According to r2SCAN meta-GGA, Ag2O12Te4W [C2/c, no. 15] has a 4d orbital population per Ag atom (occupied states) of 9.9, an occupied Ag 4d band center relative to the valence band maximum of -1.12 eV, a 5d orbital population per W atom (occupied states) of 3.1, an occupied W 5d band center relative to the valence band maximum of -4.87 eV, a 5s orbital population per Te atom (occupied states) of 1.4 and an occupied Te 5s band center relative to the valence band maximum of -8.53 eV.

According to r2SCAN meta-GGA, LaYRhZn [F-43m] has a 4d orbital population per Rh atom (occupied states) of 8.4, a band center ε_4d − E_F of occupied Rh states of -2.26 eV, a 3d orbital population per Zn atom (occupied states) of 9.9 and a band center ε_3d − E_F of occupied Zn states of -7.48 eV.

According to r2SCAN meta-GGA, B2FeMoW [Imm2, no. 44] has a 2p orbital population per B atom (occupied states) of 2.6 and a band center ε_2p − E_F of occupied B states of -4.96 eV.

According to r2SCAN meta-GGA, ScCu2Ga2 [P4/nmm] has a 4p orbital population per Ga atom (occupied states) of 2.7 and a band center ε_4p − E_F of occupied Ga states of -3.10 eV.

According to r2SCAN meta-GGA, Nb3Mo2Ru [P4/mmm] has a 4d orbital population per Nb atom (occupied states) of 4.1, a band center ε_4d − E_F of occupied Nb states of -2.54 eV, a 4d orbital population per Mo atom (occupied states) of 5.3, a band center ε_4d − E_F of occupied Mo states of -2.17 eV, a 4d orbital population per Ru atom (occupied states) of 7.3 and a band center ε_4d − E_F of occupied Ru states of -3.05 eV.

According to r2SCAN+U, FeO7P2Pb [P21/c, no. 14] has a 3p orbital population per P atom (occupied states) of 1.1, an occupied P 3p band center relative to the valence band maximum of -6.88 eV, a 2p orbital population per O atom (occupied states) of 5.0 and an occupied O 2p band center relative to the valence band maximum of -4.53 eV.

At the r2SCAN+rVV10 level, At6PoRb2 [I4/m, no. 87] shows a 4p orbital population per Rb atom (occupied states) of 6.0, an occupied Rb 4p band center relative to the valence band maximum of -10.54 eV, a 6p orbital population per Po atom (occupied states) of 3.3, an occupied Po 6p band center relative to the valence band maximum of -3.84 eV, a 6p orbital population per At atom (occupied states) of 5.3 and an occupied At 6p band center relative to the valence band maximum of -1.25 eV.

According to r2SCAN+rVV10, C16H18N2O3S [P-1, no. 2] has a 2p orbital population per N atom (occupied states) of 3.1, an occupied N 2p band center relative to the valence band maximum of -4.84 eV, a 3p orbital population per S atom (occupied states) of 3.9 and an occupied S 3p band center relative to the valence band maximum of -2.73 eV.

According to r2SCAN meta-GGA, OsSbTa [F-43m, no. 216] has a 5d orbital population per Ta atom (occupied states) of 3.9, an occupied Ta 5d band center relative to the valence band maximum of -2.31 eV, a 5d orbital population per Os atom (occupied states) of 7.2, an occupied Os 5d band center relative to the valence band maximum of -2.62 eV, a 5s orbital population per Sb atom (occupied states) of 1.5 and an occupied Sb 5s band center relative to the valence band maximum of -10.39 eV.

According to r2SCAN meta-GGA, AlCoIrTi [F-43m, no. 216] has a 3p orbital population per Al atom (occupied states) of 2.5 and a band center ε_3p − E_F of occupied Al states of -3.95 eV.

At the r2SCAN meta-GGA level, AlB2H7O13P2 [C2/c, no. 15] shows a 3p orbital population per P atom (occupied states) of 1.1, an occupied P 3p band center relative to the valence band maximum of -5.40 eV, a 2p orbital population per O atom (occupied states) of 5.0 and an occupied O 2p band center relative to the valence band maximum of -3.27 eV.

At the r2SCAN meta-GGA level, Heusler AlCu2Sc shows a 3d orbital population per Sc atom (occupied states) of 2.1, a band center ε_3d − E_F of occupied Sc states of -2.19 eV, a 3d orbital population per Cu atom (occupied states) of 9.7, a band center ε_3d − E_F of occupied Cu states of -3.41 eV, a 3p orbital population per Al atom (occupied states) of 2.9 and a band center ε_3p − E_F of occupied Al states of -2.90 eV.

According to r2SCAN+rVV10, C13H19ClGeN2 [P-1, no. 2] has a 2p orbital population per N atom (occupied states) of 3.5, an occupied N 2p band center relative to the valence band maximum of -4.89 eV, a 1s orbital population per H atom (occupied states) of 0.7, an occupied H 1s band center relative to the valence band maximum of -5.55 eV, a 4s orbital population per Ge atom (occupied states) of 1.6 and an occupied Ge 4s band center relative to the valence band maximum of -5.43 eV.

At the r2SCAN+U level, MnO11P3Sr2 [P21/c, no. 14] shows a 3d orbital population per Mn atom (occupied states) of 4.9, an occupied Mn 3d band center relative to the valence band maximum of -3.55 eV, a 3p orbital population per P atom (occupied states) of 1.1, an occupied P 3p band center relative to the valence band maximum of -5.34 eV, a 2p orbital population per O atom (occupied states) of 5.1 and an occupied O 2p band center relative to the valence band maximum of -3.10 eV.

According to r2SCAN meta-GGA, RhPdCuGe [F-43m] has a 4d orbital population per Rh atom (occupied states) of 8.5, a band center ε_4d − E_F of occupied Rh states of -2.91 eV, a 4d orbital population per Pd atom (occupied states) of 9.3, a band center ε_4d − E_F of occupied Pd states of -3.95 eV, a 3d orbital population per Cu atom (occupied states) of 9.8 and a band center ε_3d − E_F of occupied Cu states of -2.85 eV.

According to r2SCAN+rVV10, C6H4Cl3N [P21, no. 4] has a 2p orbital population per C atom (occupied states) of 2.6, an occupied C 2p band center relative to the valence band maximum of -5.53 eV, a 1s orbital population per H atom (occupied states) of 0.6, an occupied H 1s band center relative to the valence band maximum of -6.95 eV, a 2p orbital population per N atom (occupied states) of 4.1 and an occupied N 2p band center relative to the valence band maximum of -5.82 eV.

According to r2SCAN meta-GGA, SiSnY2 [P21/m, no. 11] has a 4d orbital population per Y atom (occupied states) of 2.2, a band center ε_4d − E_F of occupied Y states of -2.01 eV, a 5s orbital population per Sn atom (occupied states) of 1.3, a band center ε_5s − E_F of occupied Sn states of -7.86 eV, a 5p orbital population per Sn atom (occupied states) of 2.9 and a band center ε_5p − E_F of occupied Sn states of -2.72 eV.

According to r2SCAN+rVV10, F2OTe [Pnna, no. 52] has a 5s orbital population per Te atom (occupied states) of 1.5, an occupied Te 5s band center relative to the valence band maximum of -7.95 eV, a 5p orbital population per Te atom (occupied states) of 1.6, an occupied Te 5p band center relative to the valence band maximum of -4.78 eV, a 2p orbital population per O atom (occupied states) of 5.0 and an occupied O 2p band center relative to the valence band maximum of -3.16 eV.

At the r2SCAN+rVV10 level, C12H15ClO3S [C2, no. 5] shows a 3p orbital population per S atom (occupied states) of 2.8, an occupied S 3p band center relative to the valence band maximum of -4.84 eV, a 3p orbital population per Cl atom (occupied states) of 5.1 and an occupied Cl 3p band center relative to the valence band maximum of -3.01 eV.

According to r2SCAN+U, CoSb(PO4)2 [P-1] has a 3d orbital population per Co atom (occupied states) of 7.2, an occupied Co 3d band center relative to the valence band maximum of -2.44 eV, a 5s orbital population per Sb atom (occupied states) of 1.2, an occupied Sb 5s band center relative to the valence band maximum of -7.44 eV, a 5p orbital population per Sb atom (occupied states) of 1.2 and an occupied Sb 5p band center relative to the valence band maximum of -6.05 eV.

According to r2SCAN meta-GGA, perovskite dysprosium orthogallate has a 5d orbital population per Dy atom (occupied states) of 1.2, an occupied Dy 5d band center relative to the valence band maximum of -2.34 eV, a 4s orbital population per Ga atom (occupied states) of 0.5, an occupied Ga 4s band center relative to the valence band maximum of -5.55 eV, a 4p orbital population per Ga atom (occupied states) of 0.7 and an occupied Ga 4p band center relative to the valence band maximum of -3.28 eV.

At the r2SCAN meta-GGA level, Al2Au3Ti4 [C2/m, no. 12] shows a 3d orbital population per Ti atom (occupied states) of 2.9, a band center ε_3d − E_F of occupied Ti states of -1.50 eV, a 5d orbital population per Au atom (occupied states) of 9.5, a band center ε_5d − E_F of occupied Au states of -5.63 eV, a 3p orbital population per Al atom (occupied states) of 2.7 and a band center ε_3p − E_F of occupied Al states of -3.42 eV.

At the r2SCAN meta-GGA level, Ni6GaAl5 [Cmmm] shows a 3p orbital population per Al atom (occupied states) of 2.4 and a band center ε_3p − E_F of occupied Al states of -4.63 eV.

At the r2SCAN meta-GGA level, Au8In2Zn [Immm, no. 71] shows a 5d orbital population per Au atom (occupied states) of 9.7, a band center ε_5d − E_F of occupied Au states of -4.62 eV, a 3d orbital population per Zn atom (occupied states) of 10, a band center ε_3d − E_F of occupied Zn states of -7.79 eV, a 5s orbital population per In atom (occupied states) of 1.4 and a band center ε_5s − E_F of occupied In states of -5.95 eV.

At the r2SCAN+rVV10 level, BrFGe [P21/m, no. 11] shows a 2p orbital population per F atom (occupied states) of 5.6 and an occupied F 2p band center relative to the valence band maximum of -5.07 eV.

At the r2SCAN meta-GGA level, FeGe4P4 [P1] shows a 3d orbital population per Fe atom (occupied states) of 7.1, an occupied Fe 3d band center relative to the valence band maximum of -1.22 eV, a 4s orbital population per Ge atom (occupied states) of 1.4, an occupied Ge 4s band center relative to the valence band maximum of -8.59 eV, a 4p orbital population per Ge atom (occupied states) of 2.5 and an occupied Ge 4p band center relative to the valence band maximum of -4.31 eV.

At the r2SCAN meta-GGA level, Eu2As6O11 [P1] shows a 4p orbital population per As atom (occupied states) of 1.7, an occupied As 4p band center relative to the valence band maximum of -7.14 eV, a 2p orbital population per O atom (occupied states) of 4.6 and an occupied O 2p band center relative to the valence band maximum of -6.33 eV.

At the r2SCAN meta-GGA level, CuHf10Sb5 [I422, no. 97] shows a 5p orbital population per Sb atom (occupied states) of 3.5 and a band center ε_5p − E_F of occupied Sb states of -4.15 eV.

According to r2SCAN+rVV10, Pb2LaAgS4 [Cmcm] has a 4d orbital population per Ag atom (occupied states) of 9.8, an occupied Ag 4d band center relative to the valence band maximum of -3.93 eV, a 6s orbital population per Pb atom (occupied states) of 1.9, an occupied Pb 6s band center relative to the valence band maximum of -7.05 eV, a 6p orbital population per Pb atom (occupied states) of 1.5 and a 5d orbital population per La atom (occupied states) of 1.7.

At the r2SCAN+rVV10 level, C5H5BrClN [Pca21, no. 29] shows a 4p orbital population per Br atom (occupied states) of 4.9, an occupied Br 4p band center relative to the valence band maximum of -2.49 eV, a 3p orbital population per Cl atom (occupied states) of 5.7 and an occupied Cl 3p band center relative to the valence band maximum of -0.30 eV.

According to r2SCAN+rVV10, Hg2PaBr4 [C2/m] has a 5d orbital population per Hg atom (occupied states) of 10, an occupied Hg 5d band center relative to the valence band maximum of -5.11 eV, a 6d orbital population per Pa atom (occupied states) of 2.2, a 5f orbital population per Pa atom (occupied states) of 1.8, an occupied Pa 5f band center relative to the valence band maximum of -1.37 eV and a 4p orbital population per Br atom (occupied states) of 5.2.

According to r2SCAN meta-GGA, Cu2MnSe8Ti3 [R-3m, no. 166] has a 3d orbital population per Cu atom (occupied states) of 9.7, a band center ε_3d − E_F of occupied Cu states of -2.42 eV, a 3d orbital population per Mn atom (occupied states) of 5.3, a band center ε_3d − E_F of occupied Mn states of -3.43 eV, a 3d orbital population per Ti atom (occupied states) of 2.6 and a band center ε_3d − E_F of occupied Ti states of -2.90 eV.